Computed values

At the DFT (r2SCAN) level, a Br-for-Te substitution in BiLa2Te (space group R-3m) (1/7 substitution) shows a lattice constant a of 4.647 angstrom, a c lattice constant of 22.70 angstrom, a mean dopant–neighbour distance over the 6 closest atoms of 3.335 angstrom and a ΔV/V (per-atom volumes) of -0.713 %.

According to rev-vdW-DF2, Ga4Al2In2TeSe3S4 (space group Cm) has a directional harmonic mean hole mass ⟨1/m_h*⟩⁻¹ of 0.329 m0 and a ΔH_mix relative to Ga2AlInSe2S2 (P3m1) and Ga2AlInTe2S2 (P3m1) of 2.642 meV per atom.

At the DFT-LDA level, AlCu2(001) surface (space group Cmcm) (thickness t = 8.5 Å) shows a calculated band-gap energy of 0.00 eV.

According to DFT (r2SCAN), a neutral vacant Te site (next to 2 Bi and 4 In) in BiIn3Te4 (space group I4/mmm) (simulation box of 32 atoms) has an average DOS within approximately ±0.4 eV of the Fermi level of 0.386 states/eV per atom.

According to DFT (r2SCAN), Nb2Ta2HfC5 (space group C2/m) has a lattice constant a of 10.07 angstrom, a b of 4.500 angstrom and a c lattice constant of 7.119 angstrom.

At the HISS level, SnSrO3(110) surface (space group Cmcm) (thickness t = 6.1 Å) shows an electron affinity of 2.81 eV.

At the r2SCAN+D3(BJ) level, a two-dimensional structure of Zr3S2Se4 (space group C2/m) (thickness of 3 layers) shows an average nearest-neighbour interatomic distance of 2.610 angstrom, a height difference Δz between the highest and lowest atoms of 15.43 angstrom and an average layer-to-layer distance of 6.114 angstrom.

At the hybrid DFT (HSE06) level, a neutral O vacancy (site 4 of 4) in LiYW2O8 (space group P2/c) (48-atom cell) shows a calculated widest band gap in the vicinity of the Fermi level of 3.175 eV and a calculated HOMO-LUMO gap of 1.953 eV.